First-principles data

Tl2YBiS4 in P2/m, on the lattice of K2YBiS4 / PET-OMAD-S (machine-learned potential) / bulk modulus 46 GPa
ordered Nb<sub>0.75</sub>Ta<sub>0.25</sub>Mo in #123 / DFT (PBEsol) / bulk modulus 236 GPa
CuGaSiTe<sub>4</sub> in #82 / MACE-MPA-0 (machine-learned potential) / bulk modulus 32 GPa
NaAlSiSe<sub>4</sub> in #82 / SevenNet-l3i5 (machine-learned potential) / bulk modulus 23 GPa
MnWN<sub>2</sub> in #194 / SevenNet-0 (machine-learned potential) / bulk modulus 257 GPa
Mn<sub>4</sub>Co<sub>3</sub>Ni in #38 / PET-OMat-S (machine-learned potential) / bulk modulus 162 GPa
Co<sub>2</sub>NiRuAl<sub>4</sub> in #25 / MACE-MPA-0 (machine-learned potential) / bulk modulus 187 GPa
PbNb<sub>2</sub>S<sub>6</sub> in #162 / DFT (PBEsol) / bulk modulus 45 GPa
MnFe<sub>2</sub>Al<sub>3</sub> in #123 / DFT (PBEsol) / bulk modulus 176 GPa
Sc<sub>4</sub>Ag<sub>2</sub>CuAl in #166 / PET-OMat-S (machine-learned potential) / bulk modulus 80 GPa
LaFAt2 in R3m / PET-MAD-S 1.6+D3(BJ) (machine-learned potential) / bulk modulus 27 GPa
Cd<sub>2</sub>HgS<sub>3</sub> in #156 / DFT (PBEsol) / bulk modulus 61 GPa
Co<sub>2</sub>Sn<sub>3</sub> in #194 / PET-OMat-S (machine-learned potential) / bulk modulus 96 GPa
Cu<sub>7</sub>Sn in #225 / vdW-DF2 / bulk modulus 105 GPa
C<sub>3</sub>Br<sub>3</sub>N<sub>3</sub> in #15 / rVV10 / bulk modulus 17 GPa
SrCdSSe in #160 / DFT (r2SCAN) / bulk modulus 59 GPa
W<sub>4</sub>Mo<sub>3</sub> in #166 / hybrid DFT (HSE06) / bulk modulus 313 GPa
Rh<sub>2</sub>In<sub>2</sub>Sn in #164 / HISS / bulk modulus 147 GPa
Ca<sub>3</sub>STe<sub>2</sub> in #164 / hybrid DFT (HSE06) / bulk modulus 45 GPa
C5H8BrIN2OS in P-1 / rVV10 / bulk modulus 14 GPa
Pd<sub>8</sub>AgAu in #10 / PET-OMat-S (machine-learned potential) / bulk modulus 149 GPa
Co2NiAgAl4 in Pmm2 / DFT (PBEsol) / bulk modulus 164 GPa
Zr<sub>3</sub>PtNiAgAl<sub>3</sub> in #174 / hybrid DFT (HSE06) / bulk modulus 141 GPa
Ta<sub>3</sub>Co<sub>3</sub>Al<sub>2</sub> in #155 / MACE-MPA-0 (machine-learned potential) / bulk modulus 205 GPa
MoZr₃CN₃ in P4/mmm, No. 123 / MACE-MPA-0 (machine-learned potential) / bulk modulus 287 GPa
V<sub>2</sub>ZrCo<sub>3</sub> in #123 / DFT (r2SCAN) (remark: doubtful) / bulk modulus 176 GPa
ZrAgGa in #189 / DFT (PBEsol) / bulk modulus 125 GPa
Eu<sub>2</sub>H<sub>3</sub>F in #164 / SevenNet-l3i5 (machine-learned potential) / bulk modulus 57 GPa
BiSbO<sub>4</sub> in #141 / PET-MAD-S 1.6 (machine-learned potential) / bulk modulus 109 GPa
Cs<sub>2</sub>SCl<sub>4</sub>Br<sub>2</sub> in #139 / DFT (r2SCAN) / bulk modulus 13 GPa
Cs2YScSe4 in P-3m1, on the lattice of Cs2YScS4 / hybrid DFT (HSE06) / bulk modulus 64 GPa
ZnPbO<sub>3</sub> in #155 / SevenNet-l3i5 (machine-learned potential) / bulk modulus 126 GPa